1. Ba2CuMgMn2F14 in P-1: HSE06 hybrid DFT sizes of the largest moments within atomic spheres (Mn) 3.26 μB, sizes of the largest moments within atomic spheres (Cu) 0.82 μB